AlSbO4 (aluminum antimonate) [Pnc2, no. 30] by DD-r²SCANH → calculated band gap 5.09 eV
SrLaCu2As2 [P-3m1, no. 164], Ba_Sr, 1 out of 4 by r2SCAN → substitution energy 0.25 eV
CoPt6Ni5 (010) surface [Cmmm, no. 65], 17.1 Å thick by PBEsol → magnetic moment 0.63 μB/atom
Sn2GeSi (110) surface [I-42d, no. 122], H-passivated thin film, t = 4.3 Å by r²SCAN+rVV10+SOC → electron affinity 3.06 eV
Ni2Sn3 [P6_3/mmc, no. 194] by PET-OMat-S (machine-learned potential) → volume 19.2 Å³/atom
CaAu4Al8Si [P4mm, no. 99], V_Au× (site 3 of 4), supercell size: 28 atoms, reference: pure elements by r2SCAN → formation energy 3.18 eV
K2Ca2SbBi [P4mm, no. 99], V_K× (next to 1 Sb), 24 atoms per supercell by PBEsol (remark: doubtful: the moment doesn't fit the electron count, so bands are partly filled on this k-mesh) → net spin moment of the cell 0.747 μB, largest spin moment on one atom 0.074 μB
Pb5SnS2Te4 [Pm, no. 6] by LDA → calculated widest gap near the Fermi level 0.409 eV, calculated gap between filled and empty levels 0.409 eV
ZrTiGeSi3 [C222_1, no. 20], Zr_Si× (14-fold site), supercell size: 36 atoms, reference: pure elements by r²SCAN+SOC (remark: doubtful: it includes the strain energy of another functional's geometry) → formation energy 0.86 eV
SrLa4Se5 [I4/mmm, no. 139] by MS-B86bl (remark: doubtful: it includes the strain energy of another functional's geometry) → formation energy -2.00 eV/atom
Cs2SnBrClI2 [C2/m, no. 12] by TM → calculated band gap 1.37 eV
InAlB4N6 [P3m1, no. 156], Si_In, 1 out of 4 by r2SCAN → lattice constant a 2.763 Å, lattice constant c 14.34 Å, mean distance from the doped site to its 4 nearest neighbours 1.891 Å, change in volume per atom -1.863 %
YbZn2As2 (11-20) surface [P-3m1, no. 164], 6.2 Å thick by HISS → electron affinity 3.42 eV
Ti4CrGe3 (101) surface [I4/mcm, no. 140], 6.6 Å thick by r2SCAN (remark: doubtful) → work function 4.04 eV
Zr5RuCo4 [P4/mmm, no. 123] by PBEsol → density of states within about 0.2 eV of the Fermi level 0.998 states/eV per atom, largest spin moment on one atom 0.000 μB
Cu8Ge [I4/mmm, no. 139], Mn_Cu (next to 10 Cu and 2 Ge), 1 out of 24 by r2SCAN → density of states within about 0.4 eV of the Fermi level 0.324 states/eV per atom, spin polarisation near the Fermi level -5.67 %, net spin moment of the cell 4.038 μB, largest spin moment on one atom 3.873 μB